Calculated properties

HSE06@PBE gives calcite-type GaBO3 (R-3c, no. 167) (biaxial ε_∥ = +2.4%, (0001) plane) a computed bandgap of 5.54 eV.

PET-OMat-S (machine-learned potential) predicts that MoW (Cmmm, no. 65) (under biaxial strain of +2% in the (010) plane, other dimensions fixed) (remark: without LO-TO splitting) has a maximum zone-center phonon frequency (no LO-TO splitting) of 219 cm^-1.

DFT (PBE) gives GeSi2O6 (C222, no. 21) (uniaxially strained by +1% along [010]) an average electron effective mass of 0.54 m_0.

PBE+D3(BJ) gives GaAlAs2 (P3m1) an average volume per atom of 23.0 Å³ per atom.

DFT (PBEsol) gives Fe2MnO4 (F-43m, no. 216) a theoretical density of 5.368 g/cm³, a mean nearest-neighbour distance of 1.907 Å, a cell length a of 8.295 Å and a mean distance between the iron site and the 6 closest atoms of 2.036 Å. In the lab, Fe2MnO4 (Fd-3m) shows a density of 4.997 g/cm³ (single crystal, X-ray density).

DFT-LDA gives Pt8GeSi3 (P2/m, no. 10) (under biaxial strain of +1% in the (001) plane, other dimensions fixed) (remark: doubtful: it includes the strain energy of another functional's geometry) an E_strain of 9.885 meV per atom.

SevenNet-l3i5 (machine-learned potential) predicts that PtAg3 (Pm-3m) (+0.75% biaxial strain in the (001) plane) has a softest optical mode frequency at q = 0 (negative if unstable) of 108.6 cm^-1.

DFT (PBEsol) predicts that Y2GeMoS8 (I-4m2, no. 119) (biaxial ε_∥ = -2%, (001) plane) has a computed bandgap of 0.65 eV.

PET-OMAD-S+D3(BJ) (machine-learned potential) predicts that In4PAs3 (Cmm2, no. 35) (biaxial ε_∥ = +1.2%, (100) plane) has an average volume per atom of 27.1 Å³ per atom.

WC predicts that NaLiAl2O4 (Pc) has an average electron effective mass of 0.44 m_0.

r2SCAN meta-GGA predicts that AlInMgO4 (R3m, no. 160) has a hole effective mass (harmonic mean over directions) of 2.549 m_0, an arithmetic mean of the Voigt and Reuss shear moduli of 73.60 GPa, a Hill-averaged Young's modulus of 193.7 GPa, an elastic stiffness constant C11 of 270.6 GPa and an elastic stiffness constant C12 of 137.1 GPa.

DFT (PBE) gives SnTi2Pb3O9 (Cm, no. 8) (remark: doubtful: it includes the strain energy of another functional's geometry) an enthalpy of formation of -1.94 eV atom⁻¹.

MACE-MPA-0 (machine-learned potential) gives PbAg2AsI (P3m1, no. 156) (biaxial ε_∥ = +1.5%, (0001) plane) an E_strain of 1.920 meV per atom and a mean in-plane stress σ_∥ (positive = tensile) of 0.692 GPa.

HSE06@PBE gives Ga2InP3 (I-4m2, no. 119) (uniaxially strained by -3.6% along [100]) a computed bandgap of 1.82 eV.

PET-MAD-S 1.6 (machine-learned potential) predicts that Sn4Pt (Ccce, no. 68) has an enthalpy of formation of -0.22 eV atom⁻¹.

DFT-LDA gives In4S5Se (C2, no. 5) an average volume per atom of 21.9 Å³ per atom.

MACE-MPA-0 (machine-learned potential) gives AuTlP2 (R3m, no. 160) a softest optical mode frequency at q = 0 (negative if unstable) of 24.95 cm^-1.

DFT (PBE) gives GeSiO4 (F-43m, no. 216) (keeping the HfSiO4 lattice) (remark: without LO-TO splitting) a maximum zone-center phonon frequency (no LO-TO splitting) of 804 cm^-1.

DFT (PBEsol) gives Ge5STe4 (Cm, no. 8) (biaxial ε_∥ = -1.2%, (001) plane) an E_strain of 1.982 meV per atom and a mean in-plane stress σ_∥ (positive = tensile) of -0.984 GPa.

DFT-LDA predicts that cubic ZrO2 (Fm-3m) has a computed bandgap of 3.28 eV. In experiments on ZrO2 (Fm-3m), the band gap is 5.8 eV (cubic fluorite, indirect).

SevenNet-0 (machine-learned potential) gives Co2CuMo (P4/mmm, no. 123) (remark: doubtful: it relaxed to a cell whose proportions differ from the given one's by over 8%) an elastic stiffness constant C44 of 54.50 GPa and a Poisson's ratio ν_H in the Hill approximation of 0.404.

PET-OMat-S+D3(BJ) (machine-learned potential) predicts that InScN2 (R-3m, no. 166) (under biaxial strain of +1.5% in the (0001) plane, other dimensions fixed) has an E_strain of 7.326 meV per atom and a mean in-plane stress σ_∥ (positive = tensile) of 6.453 GPa.

HSE06@PBE predicts that GeSi2N4 (Pm, no. 6) (uniaxially strained by -3% along [010]) has a computed bandgap of 5.32 eV.

MACE-MPA-0 (machine-learned potential) predicts that Zr2TiTaSi8 (P2) has an enthalpy of formation of -0.50 eV atom⁻¹.

HSE06@PBE predicts that ZnMg2O3 (Immm, no. 71) (biaxial ε_∥ = +2%, (010) plane) has a computed minimum direct band gap of 4.656 eV.

HSE06@PBE gives NbTaY3La3Se14 (P1, no. 1) a computed bandgap of 1.61 eV.

rev-vdW-DF2 predicts that Ga5YN6 (C2/m, no. 12) has a computed bandgap of 0.90 eV.

DFT (PBEsol) predicts that WNb2Ta2C5 (R-3m, no. 166) (biaxial ε_∥ = -1%, (0001) plane) (remark: doubtful: the k-mesh, or the interpolation on it, may be too coarse) has a mean density of states in a window of roughly ±0.2 eV centred on E_F of 0.356 states/eV per atom.

DFT-LDA predicts that LiNaSe (F-43m, no. 216) (biaxial ε_∥ = -1.5%, (001) plane) has a computed bandgap of 2.61 eV.

optB88-vdW gives PbSiGe2 (P3m1) (remark: doubtful: it includes the strain energy of another functional's geometry) an enthalpy of formation of 0.24 eV atom⁻¹.

SevenNet-l3i5 (machine-learned potential) gives GaYScN3 (Cm, no. 8) an average volume per atom of 14.4 Å³ per atom.

r2SCAN meta-GGA gives Sr2MgReS6 (I4/m) an average volume per atom of 21.7 Å³ per atom.